Calculated properties

Calculations on Ba2CrPaO6 in Fm-3m with r2SCAN yield a calculated least direct gap of 2.37 eV.

Calculations on PbSb2O6-type CaSb2O6 in P-31m with HSE06 yield a calculated least direct gap of 5.25 eV, a density of 5.23 g/cm³ and an energy above competing phases of -98 meV/atom.

Calculations on Bi2O2Se in I4/mmm with HSE06+D3 yield a calculated least direct gap of 2.32 eV, a density of 9.99 g/cm³ and an energy above competing phases of -82 meV/atom.

With r2SCAN, we obtain for RbPbBiF6 in P3 a calculated least direct gap of 5.41 eV.

Calculations on Li4BaTe3 in P4/mmm with PBEsol yield a calculated least direct gap of 1.29 eV.

Calculations on sodium germyl in Pnma with HSE06 yield a calculated least direct gap of 2.95 eV.

With HSE06, we obtain for AgInSn2S6 in P-31m a calculated least direct gap of 1.80 eV, a density of 4.64 g/cm³ and an energy above competing phases of 58 meV/atom.

Calculations on yttrium disulfide in P21/c with HSE06 yield a calculated least direct gap of 1.99 eV.

Calculations on (PCl3)(BrCl) in P1 with HSE06+D3 yield a calculated least direct gap of 3.73 eV and a density of 2.20 g/cm³.

With r²SCAN+rVV10, we obtain for NaSbO2(OH)2 in Fdd2 a calculated least direct gap of 2.50 eV.

With HSE06, we obtain for KBiF4 in P21 a calculated least direct gap of 6.64 eV.

With r²SCAN+rVV10, we obtain for tantalum dioxide bromide in Cmcm a calculated least direct gap of 2.07 eV.

Calculations on CuTa(BO3)2 in P-1 with HSE06 yield a calculated least direct gap of 3.47 eV, a density of 5.26 g/cm³ and an energy above competing phases of 104 meV/atom.

With HSE06, we obtain for Zr5Ir5Bi3Sb2 in Imm2 a calculated least direct gap of 1.55 eV.

Calculations on Ba2MnO3 in C2/c with HSE06 yield a calculated least direct gap of 3.28 eV.

Calculations on SrSe11O23 in Pm with HSE06 yield a calculated least direct gap of 4.43 eV.

With HSE06, we obtain for radium dichloride in P4/nmm a calculated least direct gap of 5.68 eV.

With HSE06+D3, we obtain for 1T-Gd2CBr2 a calculated least direct gap of 1.00 eV and a density of 6.87 g/cm³.

Calculations on Li3CaF5 in Cmcm with HSE06 yield a calculated least direct gap of 9.45 eV.

With HSEsol, we obtain for RbCdP in I41md a calculated least direct gap of 0.50 eV, a density of 4.61 g/cm³ and an energy above competing phases of 157 meV/atom.

With HSE06, we obtain for CsAcCdTe3 in Cmcm a calculated least direct gap of 2.48 eV.

Calculations on CsAgCdH4 in F-43m with r2SCAN yield a calculated least direct gap of 2.52 eV.

With HSE06, we obtain for Rb2SrMgP2 in Ibam a calculated least direct gap of 1.90 eV.

With PBE, we obtain for lanthanum copper oxysulfide in P4/nmm a calculated least direct gap of 1.66 eV. Measurements on it find a band gap of 3.1 eV (ZrCuSiAs type, direct).